Computed values

CaIr4Zn8 in I4/mmm, neutral missing Zn atom (next to 4 Ir and 6 Zn), 26-atom cell, from the pure elements | r2SCAN | defect formation energy: 1.94 eV
Ce2N2Se in P-3m1, (10-11) surface, 9.1 Å film | PBEsol | electron affinity: 1.86 eV
Sr2MgZn in Fm-3m, (110) surface, 8.4 Å film | HSE06 | work function: 2.85 eV
MgYNi2Si2 (11-20) surface in P-3m1, 4.0 Å film | BLYP | work function: 3.26 eV
CoNi3 in P-6m2, (11-20) surface, 7.4 Å film | EAM (force field) | surface energy: 2.09 J/m²
CaLa2Te3 in P-3m1, neutral La interstitial, 24-atom cell, from the pure elements | SevenNet-l3i5 (machine-learned potential) | defect formation energy: 2.58 eV
Sc2LiAgSe4 in Ima2 | r2SCAN | volume: 21.5 Å³ per atom
Ti4FeZn in P4/mmm | PBEsol | volume: 14.7 Å³ per atom
Sc2ZnGa in Fm-3m, (110) surface, 7.0 Å film | PBEsol | surface energy: 1.45 J/m²
Ti5Ru4Al in P4/mmm, neutral interstitial H atom, 40-atom cell, from the pure elements | r2SCAN | defect formation energy: 0.35 eV
Fe3CoPt4 (110) surface in P4/mmm, 9.5 Å film | HSE06 (remark: doubtful: the cells may be in different spin or electronic states, so their differences needn't come from the stated change) | net moment: 1.76 μB per atom
kesterite copper zinc germanium sulfide in I-4 | HSE06 | computed widest gap near the Fermi level: 1.913 eV | computed gap between filled and empty levels: 1.913 eV [measured: band gap 1.85 eV (kesterite, direct)]